## 4H-SiC with SiO2 films on its polar faces, Si atom (bonded to 3 C at 1.86 to 1.97 Å; 1.9 Å from the defect's centre; 6.4 Å into the 4H-SiC from the interface at the C face (000-1) of 4H-SiC) at a C vacancy (charge 0; 6.4 Å into the 4H-SiC from the interface at the Si face (0001) of 4H-SiC) in a stack
HSE06 ΔSCF results
remark: atoms' shifts narrowly missed their lab check; one small model of the interface; the frozen core made Si's shifts 12% too large in test molecules
Si 2p core-level shift relative to the same atom in the defect-free structure: -0.46 eV

## SiO2 film on the Si(110) substrate, Si atom (bonded to 2 O at 1.60 to 1.61 Å, 1 Cl at 2.03 Å and 1 Si at 2.32 Å; bonded to the added Cl; 1.3 Å into the amorphous SiO2 from the interface) at a Si dangling bond (backed by two O and one Si) with added Cl (charge 0; 1.8 Å into the amorphous SiO2 from the interface) in a stack
r2SCAN ΔSCF on HSE06 geometries results
remark: atoms' shifts narrowly missed their lab check; one small model of the interface; the frozen core made Si's shifts 12% too large in test molecules
Si 2p core-level shift relative to the same atom in the defect-free structure: 0.62 eV

## gallium arsenide, Te_As–Si_As, charge 0, atom: Si with 4 Ga at 2.36 to 2.38 Å, part of the defect
PBEsol ΔSCF on r2SCAN geometries results
remark: such values missed their lab check; one k-point can split like atoms by about 0.3 eV; the frozen core may make Si's shifts 10 to 20% too large; less sure, as charge may have moved towards the hole
Si 2p core-level binding energy shift relative to substitutional Si on the Ga site in charge state +1: -2.43 eV

## germanium, Si_Ge–N_Ge, at the measured lattice, charge +1, atom: Si with 1 N at 1.91 Å and 3 Ge at 2.47 Å, part of the defect
r2SCAN ΔSCF results
remark: such values missed their lab check; one k-point can split like atoms by about 0.3 eV; the frozen core may make Si's shifts 10 to 20% too large; less sure, as charge may have moved towards the hole
Si 2p core-level binding energy shift relative to substitutional Si on the Ge site in charge state 0: 1.04 eV
final-state contribution to the Si 2p core-level shift relative to Si on the Ge site in charge state 0: 0.03 eV

## 4H-silicon carbide, Si_C–Si_C, 4H polytype, charge +2, on the C site with 4 Si at 1.88 to 1.90 Å, atom: Si with 3 C at 1.84 to 1.88 Å and 1 Si at 2.34 Å, bonded to the defect's own Si
HSE06 ΔSCF on r2SCAN geometries results
remark: such values missed their lab check; the frozen core may make Si's shifts 10 to 20% too large
Si 2p XPS chemical shift vs. the equivalent site in the defect-free crystal: 0.80 eV
Si 2p BE shift referenced to the mean over Si sites in the pristine host: 0.78 eV

## monoclinic HfO2(001) on amorphous SiO2, Si atom (bonded to 3 O at 1.69 to 1.75 Å and 1 Hf at 2.69 Å; 1.4 Å from the defect's centre; 0.6 Å into the amorphous SiO2 from the interface) at an O vacancy (charge -1; spin moment 1 μB; 0.6 Å into the amorphous SiO2 from the interface) in a stack
HSE06 ΔSCF results
remark: atoms' shifts narrowly missed their lab check; one small model of the interface; the mean of any spin-split line; the frozen core made Si's shifts 12% too large in test molecules
E_B − ⟨E_B⟩ for Si 2p (average taken inside the amorphous SiO2 without the defect): -2.79 eV

## HfO2/SiO2 gate stack on Si0.75Ge0.25(001) biaxially strained to Si, Si atom (bonded to 1 H at 1.48 Å, 2 Si at 2.35 Å and 1 Ge at 2.39 Å; bonded to the added H; 1.5 Å into the Si0.75Ge0.25 from the Si0.75Ge0.25/SiO2 interface at the channel's upper face) at a Si vacancy with added 2 H (charge 0; 2.5 Å into the Si0.75Ge0.25 from the Si0.75Ge0.25/SiO2 interface at the channel's upper face) in a stack
HSE06 ΔSCF results
remark: atoms' shifts narrowly missed their lab check; one small model of the interface; the alloy is an ordered stand-in; the frozen core made Si's shifts 12% too large in test molecules
Si 2p core-level shift relative to the same atom in the defect-free structure: -0.13 eV

## Mo(110)/a-SiO2/Mo(110) (+1.8 O/nm²), Si atom (bonded to 3 O at 1.65 to 1.71 Å and 1 C at 1.84 Å; bonded to the added C; 3.0 Å into the amorphous SiO2 from the electrode's outer plane) at C on O's site (1.4 Å outside the electrode's outer plane) in a stack
LAK ΔSCF on r2SCAN geometries results
remark: atoms' shifts narrowly missed their lab check; one small model of the interface; the stack has a lower, rebuilt form; the shift's zero is unsure by a few tenths of an eV; the frozen core made Si's shifts 12% too large in test molecules
Si 2p binding energy shift with respect to the average in defect-free amorphous SiO2 at 3–5.5 Å from the metal: -1.74 eV

## alpha-Al2O3 [R-3c], Hf on Al's site next to Si on Al's site, charge -2, atom: Si with 3 O at 1.94 Å and 1 Al at 2.37 Å, part of the defect
r2SCAN ΔSCF results
remark: such values missed their lab check; the frozen core may make Si's shifts 10 to 20% too large
Si 2p core-level binding energy shift relative to substitutional Si on the Al site in charge state +1: -5.94 eV
initial-state contribution to the Si 2p core-level shift relative to substitutional Si on the Al site in charge state +1: -5.35 eV
final-state contribution to the Si 2p core-level shift relative to Si on the Al site in charge state +1: -0.59 eV

## SiO2 with an underlying Si3N4 layer, Si atom (bonded to 3 N at 1.80 to 2.12 Å; 3.4 Å from the defect's centre; 6.3 Å into the amorphous Si3N4 from the other interface) at an N vacancy (charge -2; spin moment 1 μB; 4.6 Å into the amorphous Si3N4 from the interface) in a stack
HSE06 ΔSCF results
remark: atoms' shifts narrowly missed their lab check; one small model of the interface; the mean of any spin-split line; atoms move off their sites; the frozen core made Si's shifts 12% too large in test molecules
E_B − ⟨E_B⟩ for Si 2p (average taken inside the amorphous Si3N4 without the defect): -2.52 eV

## Si4O5N2 film on the Si(001) substrate, Si atom (bonded to 3 O at 1.59 to 1.63 Å and 1 N at 1.72 Å; 3.0 Å from the defect's centre; 0.9 Å into the amorphous Si4O5N2 from the interface) at an N vacancy (charge 0; spin moment 1 μB; 3.0 Å into the amorphous Si4O5N2 from the interface) in a stack
PBEsol ΔSCF on HSE06 geometries results
remark: atoms' shifts narrowly missed their lab check; one small model of the interface; the mean of any spin-split line; atoms move off their sites; the frozen core made Si's shifts 12% too large in test molecules
Si 2p core-level shift relative to the same atom in the defect-free structure: 0.35 eV

## Si0.5Ge0.5(001)/SiO2 heterostructure with the Si0.5Ge0.5 epitaxially strained to Si, Si atom (bonded to 1 O at 1.68 Å, 1 Ge at 2.40 Å and 1 Si at 2.41 Å; 1.4 Å from the defect's centre; 0.6 Å into the Si0.5Ge0.5 from the interface) at an O vacancy (charge 0; 0.2 Å into the Si0.5Ge0.5 from the interface) in a stack
HSE06 ΔSCF results
remark: atoms' shifts narrowly missed their lab check; one small model of the interface; the alloy is an ordered stand-in; the frozen core made Si's shifts 12% too large in test molecules
Si 2p core-level shift relative to the same atom in the defect-free structure: -0.66 eV